* Ta-terminated rock-salt TaN(111) barrier layer of 7 atomic planes between fcc Cu(111) leads, bottom/middle/top, surface cell ratio 13:9:13, ε_max = 1.5%, in-plane rotation of close-packed rows between adjacent crystals 14° (lower interface), 14° (upper interface), leads co-oriented: r2SCAN meta-GGA (remark: an idealized interface) lower-interface interlayer spacing, Cu–TaN 2.11 Å, shortest Cu-N distance across the bottom TaN/Cu interface 3.28 Å, shortest Cu-Ta distance across the bottom TaN/Cu interface 2.55 Å
* solid Ir(hfac)(C2H4)2, molecular crystal, space group Pnma, 4 formula units per primitive cell, hypothetical packing copied from the Rh analogue: rev-vdW-DF2 (remark: this method missed its lab check on differences between like compounds; this functional's sublimation energies depend on the pseudopotentials) static energy of sublimation ΔE_sub, phonons and molecular vibrations excluded 93.4 kJ/mol, molar enthalpy of sublimation at T = 298 K, taken as the electronic sublimation energy minus 2RT 88.4 kJ/mol, energy required to separate the crystal into isolated molecules frozen at their crystal geometry 95.0 kJ/mol, molecular relaxation energy (gas-phase minimum minus isolated molecule at its crystal geometry) -1.7 kJ/mol
* gaseous Zr(SiCl3)Cl3, name: trichloro(trichlorosilyl)zirconium: PBE0-D3(BJ)//ωB97X-D3(BJ) (remark: not checked against measurements) vertical IP 9.58 eV, adiabatic ionization potential with rearrangement of the cation 8.71 eV, vertical EA 1.91 eV, adiabatic electron affinity 2.38 eV, vertical detachment energy (VDE) of the anion 2.82 eV
* H2O on clean monoclinic ZrO2(001), adsorbed as the whole molecule, 0.93 per square nanometre: RPBE-D3//r2SCAN+rVV10 (remark: the surface is metastable, as it has a lower form; at best metastable, as a reacted form is lower in r2SCAN+rVV10) adsorbate binding energy E_b (more negative = stronger binding) -1.06 eV
* sphalerite-type GaN with Sr and Zr occupying 8.33% and 8.33% of the cation sublattice, respectively, 0 GPa, Ga40Sr4Zr4N48 quasirandom supercell, single configuration: r2SCAN+rVV10 Q_Bader(Ga), mean 1.63 e, Q_Bader(Zr), mean 2.28 e, Q_Bader(Sr), mean 1.44 e, Q_Bader(N), mean -1.67 e
* pristine molybdenum (110) substrate, C atom (in CH3; bonded to 3 H, and to 3 Mo of the surface) of the adsorbed product of the step InMe3 → InMe2* + Me*, areal coverage of 0.89 per square nanometer: RPBE ΔSCF on r2SCAN+rVV10 geometries (remark: its lab check passed, but had no case like this; the product may have lower forms) binding energy of the C 1s photoemission line (zero at the Fermi level, calibrated using one measured line) 284.25 eV
* quartz (SiO2) in P3_221, B_{Si}-H_{i} pair, total magnetic moment 1 μB for q = +1 and 0 μB for q = 0: HISS (remark: this method missed its lab check) ε(+/0) − E_v 0.63 eV, E_c − ε(+/0) 8.35 eV
* oxygen interstitial in a-InGaZnO4, charge state -1, bond lengths O–Ga 1.99 and 2.03 Å, O–In 2.31 Å: r2SCAN meta-GGA (remark: a learned potential made the glass) net charge on that O (Bader partitioning) -1.09 e
* O2 adsorbate on the Si termination of hexagonal MoSi2(10-11): RPBE//rev-vdW-DF2 (remark: the same calculation in rev-vdW-DF2 missed its lab check on binding energies) ΔG_ads (harmonic approximation, 200 °C, 10 Pa) -1.01 eV, ΔG_ads (harmonic approximation, 300 °C, 10 Pa) -0.77 eV, ΔG_ads (harmonic approximation, 400 °C, 10 Pa) -0.53 eV
* reaction Ru(C2H5)Cp(CO)2* → Ru(C2H4)Cp(CO)2* + H* on Ru(0001) precovered with 3.8 NH per nm², simulation cell of 1.59 nm² in the surface plane: RPBE//rev-vdW-DF2 E_TS relative to the gas-phase reactant 1.38 eV, E_TS(covered) − E_TS(clean), both relative to the gas phase 0.74 eV
* SnO2 in P4_2/mnm, [110](001) slip, interplanar spacing 1.60 Å at the slip plane: HSE06 on r2SCAN geometries (remark: not checked against measurements; a relaxation didn't converge; the crystal came apart on this path, so it's no barrier to slip) unstable stacking fault energy γ_usf with relaxation only normal to the slip plane 4744 mJ/m²
* shorted capacitor of monoclinic (P21/c) ZrO2 (001) between Ti-ended TiN(111) electrodes, 8 cation planes thick, clamped to the polar phase's lattice, twofold axis a along the polar phase's long axis, rock-salt TiN strained to fit the film, abrupt single-domain model: TASK on r2SCAN+rVV10 geometries (remark: the same calculation in HSE06 missed its lab check) (φ_n,top + φ_n,bottom)/2 0.64 eV, Φ_Bp (mean of top and bottom interfaces) 4.38 eV
* Si-I, B_{Si}-Na_{i} pair, charge 0, atom: B with 4 Si at 2.07 to 2.18 Å and 1 Na at 2.36 Å, part of the defect: r2SCAN ΔSCF (remark: such values missed their lab check, which had only other elements; one k-point can split like atoms by about 0.3 eV) ΔE_B(B 1s) relative to B_Si (q = -1) 0.68 eV, B 1s BE shift due to initial-state effects, relative to the B-on-Si defect at q = -1 0.74 eV, final-state component of the B 1s CLS (vs. B_Si with q = -1) -0.06 eV
* reaction chain-C6* → CCCCC* + C* on Al-terminated θ-CuAl2(001), chain-C6: a chain of bare carbon atoms: RPBE//rev-vdW-DF2 (remark: not checked against measurements; the surface itself rearranges) reaction energy E_rxn, non-interacting separate adsorbates -0.07 eV
* the reaction (MeCp)* → cyclo[C(CH2)CHCHCHCH]* + H* on Al/Sc-terminated Al3Sc(111): rev-vdW-DF2 C-H bond length in the transition state (breaking bond) 1.65 Å, absolute value of the transition-state imaginary frequency, frozen slab 788 cm⁻¹, q_Bader(ads) at the TS -1.35 e, E_ZPE(TS) − E_ZPE(IS) -0.19 eV
* Al–ligand bond cleavage in Al(CH3CH(CH2)CH3)I2* yielding AlI2* + CH3CH(CH2)CH3* on the Al-terminated γ-TiAl (110) facet: optB88-vdW//rev-vdW-DF2 (remark: the same calculation in rev-vdW-DF2 missed its lab check; only an estimate, as no saddle converged) intrinsic activation energy of the surface step, from the adsorbed reactant 0.27 eV, E_TS relative to the gas-phase reactant -1.74 eV
* gas-phase reaction Co(iPr-dad)2 → Co(iPr-dad) + iPr-dad, iPr-dad: 1,4-diisopropyl-1,4-diazabutadiene: r2SCAN-D4//PBE0-D3(BJ) (remark: not checked against measurements; a ground state's spin is unsure) molar reaction enthalpy at 298 K 335.3 kJ/mol
* HI* → H* + I* on the Si-terminated PtSi(011) surface (b < a < c setting): r2SCAN+rVV10//rev-vdW-DF2 (remark: not checked against measurements) reaction energy E_rxn, non-interacting separate adsorbates -2.30 eV
* bare amorphous Al2O3, reaction HfCl4 → HfCl3* + Cl*, 1.11 nm² cell, gas at 10 Pa: transition-state theory on rev-vdW-DF2//r2SCAN+rVV10 (remark: this method missed its lab check on sticking probabilities; one patch of a glass that a learned potential made; the product can fall back, so it assumes a further step that takes 1 s) log10 of the net rate per site in s⁻¹ at 150 °C, ignoring competing reactions 1.9, log10 of the net rate per site in s⁻¹ at 250 °C, ignoring competing reactions 1.5, log10 of the net rate per site in s⁻¹ at 350 °C, ignoring competing reactions 1.3, log10 of the net rate per site in s⁻¹ at 450 °C, ignoring competing reactions 1.1
* substitutional Nb on one Si site 3.0 Å below the Si-terminated NiSi2(111) surface: rev-vdW-DF2 Nb z-coordinate relative to the top atoms of the clean slab (positive towards vacuum) -2.91 Å, Δr(Nb) relative to the lattice site 0.13 Å, nearest-neighbor Nb–Ni distance 2.40 Å, nearest-neighbor Nb–Si distance 2.70 Å, Nb Bader charge 1.10 e, maximum host-atom displacement Δr_max 0.21 Å
* wurtzite AlN co-doped with Li (16.7% of cation sites) and Ta (16.7% of cation sites), single-domain, fully relaxed Al32Li8Ta8N48 supercell, one special quasi-random structure: r2SCAN meta-GGA (remark: not checked against measurements; functionals disagree widely) piezoelectric coefficient e33 3.31 C/m2
* acetic acid adsorbed on clean Ir(111), adsorbed as the whole molecule, 0.98 per square nanometre: rev-vdW-DF2 (remark: the same calculation in r2SCAN+rVV10 missed its lab check) adsorbate binding energy E_b (more negative = stronger binding) -0.80 eV
* RbAg5Se3 in P4/nbm, r2SCAN lattice parameters and atomic positions: r2SCAN meta-GGA (remark: its Fermi surface is small, so slight doping could change this greatly) specific Sharvin conductance, (001) plane 0.0113 ×10¹⁵ S/m², specific Sharvin conductance, (100) plane 0.0186 ×10¹⁵ S/m², specific Sharvin conductance, (110) plane 0.0182 ×10¹⁵ S/m², specific Sharvin conductance, (101) plane 0.0175 ×10¹⁵ S/m², specific Sharvin conductance, (111) plane 0.0176 ×10¹⁵ S/m²
* beta-Si3N4 in P6_3/m, Cr_{Si}, charge -2, spin 2, about Cs symmetry, nucleus: Si with 4 N at 1.64 to 1.76 Å, 2.93 Å from the atom with the most spin, mean of 2 alike: PBEsol on HSE06 geometries (remark: the isotropic part lacks core polarization) A_iso(²⁹Si) -8.46 MHz, A_dip(²⁹Si) (A∥ = A_iso + 2A_dip) -0.54 MHz
* CuAu-ordered GaAlAs2 in P-4m2, Ru on Al's site, an ordered alloy: r2SCAN with HSE06 band edges (remark: less sure for a partly filled d or f shell) ε(+/0) − E_v 0.91 eV, E_c − ε(+/0) 0.93 eV, ε(0/-) − E_v 1.36 eV, E_c − ε(0/-) 0.49 eV
* clean (111) surface of copper, reaction HfCp(OMe)3 → C8H13HfO3* + H* (by C-H scission; HfCp(OMe)3 = (cyclopentadienyl)trimethoxohafnium), lateral cell area: 0.88 nm²: RPBE//r2SCAN+rVV10 (remark: not checked against measurements) annealed-surface reaction energy, separated reactants to adsorbed products 1.71 eV
* aqueous conversion of [Ce(NH3)(H2O)8]³⁺ (tricapped trigonal prismatic, doublet) to [Ce(NH3)(H2O)7]³⁺ (square antiprismatic, doublet), H₂O(l) used to balance the equation: PBE0-D3(BJ)/SMD//B3LYP-D4 with no outer waters (remark: not checked against measurements) standard Gibbs free energy change at 25 °C -8.8 kJ/mol
* gas-phase reaction W(NtBu)2Cl2 → W(NtBu)2Cl + Cl: ωB97M-V//PBE0-D3(BJ) DH_298 (bond dissociation enthalpy) 434.8 kJ/mol, G(products) − G(reactants) at 298 K and 1 bar 388 kJ/mol, G(products) − G(reactants) at 500 K and 1 bar 356 kJ/mol, G(products) − G(reactants) at 700 K and 1 bar 324 kJ/mol
* La_Hf–V_O pair at the 180° domain wall lying in the (010) plane of the polar o-phase (Pca2₁) of HfO2, no sign change of the tetragonal X_2⁻ mode, polar layers in register, net charge +1, defect at fractional positions (0, 0, 0) and (-0.25, -0.25, -0.25) of the nonpolar parent, O site with CN = 3, wall area 53 Å² per defect, wall migration by the shift-inside path (O stays in its cation tetrahedron): PBEsol on r2SCAN+rVV10 geometries (remark: not checked against measurements) pristine-wall migration barrier for the same area of wall 0.234 eV
* Y3Cu4Si4 in Immm, r2SCAN structure, axes a < b < c: DFT (PBEsol) specific Sharvin conductance, (001) plane 0.187 ×10¹⁵ S/m², specific Sharvin conductance, (100) plane 0.307 ×10¹⁵ S/m², specific Sharvin conductance, (010) plane 0.236 ×10¹⁵ S/m², specific Sharvin conductance, (110) plane 0.309 ×10¹⁵ S/m², specific Sharvin conductance, (101) plane 0.301 ×10¹⁵ S/m², specific Sharvin conductance, (011) plane 0.239 ×10¹⁵ S/m²
* Rh in Fm-3m, F at a vacancy trap site, F coordinated by 9 Rh, vacancy formation energy included, F from HF releasing H2: PBEsol on rescaled r2SCAN geometries (remark: not checked against measurements) solution energy without ZPE correction 4.36 eV, dissolution energy with r2SCAN zero-point correction 4.27 eV
* neutral Zr atom interacting with a neutral Cd atom in vacuum, unrestricted formalism, lowest electronic state obtained: scalar-relativistic r2SCAN difference between the numbers of majority- and minority-spin electrons at 1.3 Å 4, difference between the numbers of majority- and minority-spin electrons at 1.4 Å 4, difference between the numbers of majority- and minority-spin electrons at 1.5 Å 4, difference between the numbers of majority- and minority-spin electrons at 1.6 Å 4, difference between the numbers of majority- and minority-spin electrons at 1.8 Å 4, difference between the numbers of majority- and minority-spin electrons at 2 Å 4